First-principles data

With DFT (LDA), we obtain for MgZn3Si4As8 [P1, #1] (remark: doubtful: it includes the strain energy of another functional's geometry) an energy of mixing from MgSiAs2 and ZnSiAs2 in the Pna21 structure of 7.588 meV/atom.